Simulation summary

We ran rev-vdW-DF2 on orthorhombic Ge2TeSe (Pmc21, no. 26) (-3.6% [100] uniaxial strain) (remark: doubtful) and found that its energy difference ΔE with respect to the unstrained lattice is 4.753 meV atom⁻¹.

We ran Tersoff (force field) on wurtzite SiGe (P63mc) and found that its mean atomic volume is 21 A^3/atom.

We ran PBEsol on hexagonal NbW4C5 (P-6m2, no. 187) and found that its density of states within about 0.2 eV of the Fermi energy is 0.263 states/eV per atom.

We ran PBEsol on orthorhombic Pb2ZrGeO6 (Amm2, no. 38) (biaxially strained by -1.2% in the (100) plane) and found that its lowest optical-branch frequency at the BZ center (negative for an imaginary mode) is 48.43 cm-1, its average high-frequency dielectric constant is 6.032 and its static refractive index n(0) averaged over directions is 2.456.

When stannite-type Cu2HgSiTe4 is calculated with PBE (remark: doubtful: it includes the strain energy of another functional's geometry), the ΔHf is -0.1 eV/atom.

When orthorhombic FeNiB2 (Pmc21, no. 26) (shear strain of +0.75% between the [001] and [010] directions) is calculated with PBEsol (remark: doubtful), the density of states within about 0.2 eV of the Fermi energy is 0.228 states/eV per atom.

When orthorhombic Ta5WN6 (Pmm2, no. 25) is calculated with LDA (remark: doubtful: it includes the strain energy of another functional's geometry), the ΔHf is -1.4 eV/atom.

We ran PBEsol on RbOs2C6 (Fd-3m) and found that its density of states within about 0.4 eV of the Fermi energy is 0.358 states/eV per atom.